Simulation summary

amorphous InGaZnO₄ with a low mass density of 4.75 g cm⁻³, O atom (bonded to 1 In, 1 Ga and 2 Zn at 1.93 to 2.17 Å), defect-free, quenched sample 7 | HSE06 on r2SCAN geometries (remark: such values missed their lab check; a learned potential made the glass) | ¹⁷O quadrupolar coupling constant C_Q: 2.70 MHz
antifluorite Ir₂P | DFT (PBEsol) (remark: not checked against measurements; the lattice has imaginary phonons at 295 K in one or more functionals) | ρ₀λ product (constant mean free path approximation): 9.10 ×10⁻¹⁶ Ω m²
alpha-quartz SiO₂, Re atom occupying a Si lattice site | r2SCAN meta-GGA (remark: the spin is unsure) | number of unpaired electrons in the +2 charge state: 1 | number of unpaired electrons in the +1 charge state: 2 | number of unpaired electrons in the 0 charge state: 1 | number of unpaired electrons in the -1 charge state: 2 | number of unpaired electrons in the -2 charge state: 3 | m_loc(Re), q = +2, PAW-sphere projection: 0.70 Bohr magnetons
near-interfacial O_i defect in an a-SiO₂/a-InGaZnO₄ stack, 0.4 Å into the amorphous InGaZnO4 from interface 2, bonded to 1 O + 1 Si at charge +1, bonded to 1 Si + 1 Zn at charge -2 | HISS (remark: one site in one model; the defect moves or rebonds away from this site; the same calculation in HSE06 missed its lab check) | Hubbard U of the defect level, U_eff, with q = 0 as the middle charge state: 1.50 eV
gas-phase reaction WCl5(PH3) → WCl5 + PH3 | PBE0-D3(BJ) (remark: this method missed its lab check; spin-orbit coupling is treated only roughly) | bond dissociation energy at 298 K (as an enthalpy): 75.2 kJ mol⁻¹ | reaction entropy ΔS_r (298 K, 1 bar): 140 J/(mol K)
Hf(HN(CH3)2)Cp(NH) adsorbed on Hf/N-terminated HfN(100) | RPBE//rev-vdW-DF2 (remark: the same calculation in rev-vdW-DF2 missed its lab check; the program warned about an electronic state) | energy of formation from Hf(s), CH₄(g), NH₃(g) and H₂(g): 7.26 eV
bare CoSi2(111), ending in a Si-Co-Si trilayer, Ti atom (in Cl3Ti; bonded to 3 Cl, and to 4 Si and 3 Co of the surface) of reacted TiCl4 (split into Cl3Ti (on Co and Si) and Cl (on Co and Si)), coverage 0.91 per nm² | r2SCAN ΔSCF on r2SCAN+rVV10 geometries (remark: its lab check passed, but had no case like this; its calibration, in a metal, may not carry over; other products may be lower; less sure for a transition metal in a compound) | titanium 2p3/2 electron binding energy below the Fermi level after calibration against a single experimental peak: 454.79 eV
bare ruthenium(0001), reaction [C8H10N]* + Hf(NMe2)4 → NMe2* + [C8H10N]Hf(NMe2)3* (Hf(NMe2)4 = tetrakis(dimethylamido)hafnium) at a full inhibitor layer of N,N-dimethylaniline (bound by PhNMe2 → C8H10N* + ½ H2; 1.9 per nm²), 1.57 nm² cell, gas at 10 Pa | transition-state theory on rev-vdW-DF2//r2SCAN+rVV10 (remark: not checked against measurements; a structure isn't fully relaxed; from a constrained structure, not a true saddle; with estimated vibrations) | log10 of the surface reaction rate constant relative to the adsorbed state, k in s⁻¹, T = 250 °C: -30.8
H₃PO₄-induced splitting of the Si–N bond in a water-solvated silicon nitride cluster (Si(NH₂)F₂-NHSiH₃), 3 further explicit waters, etchant at 1 mol/L, associative path | LC-ωPBE-D3(BJ)/SMD//B3LYP-D4 (remark: this method missed its lab check; the change with temperature is unreliable; probably overstates the barrier, as another protonated group would leave first; ωB97M-V's Si-N barriers are far below those from measured etch rates) | log10 of the pseudo-first-order Eyring rate constant per bond in s⁻¹ at 80 °C and 1 mol/L etchant: 6.2 | log10 of the pseudo-first-order Eyring rate constant per bond in s⁻¹ at 160 °C and 1 mol/L etchant: 5.5
mono-H-terminated Si(111), one H per top-layer Si, etch step (*Si)SiCl3 + HF(g) + H2O(g) → *SiH + H2O(g) + SiCl3F(g) (HF breaking the last Si-Si back bond, with H2O as the proton's relay), 1.15 nm² cell | HSE06-D3(BJ)//r2SCAN+rVV10 (remark: r2SCAN+rVV10 missed its lab check on barriers; a higher saddle may lie on the way; the saddle covers only a later part of the step; the saddle covers only part of the step) | reverse activation energy from the adsorbed products: 2.44 eV
dissociation of adsorbed AlH(CH₃)₂ into Al(CH₃)₂* and H* on Al-terminated θ-CuAl₂(001) | harmonic transition-state theory on r2SCAN+rVV10//rev-vdW-DF2 (remark: the same calculation in rev-vdW-DF2 missed its lab check on barriers) | log10 of the forward rate constant in s⁻¹ at 200 °C: 7.0 | log10 of the forward rate constant in s⁻¹ at 300 °C: 8.1 | log10 of the forward rate constant in s⁻¹ at 400 °C: 8.9 | log10 of the reverse reaction rate per site in s⁻¹ at unit coverages and 300 °C: 12.4 | log10 of the reaction probability per gas-surface collision at 300 °C: 0.0
NiSi₂ in #225, Si self-interstitial | DFT (PBEsol) (remark: the same calculation in r2SCAN missed its lab check on diffusion in compounds; its lowest form is Si on Ni's site plus Ni interstitial; which defect holds an off-stoichiometry is unsure) | Q (formation plus migration), stoichiometric crystal at 300 °C: 4.14 eV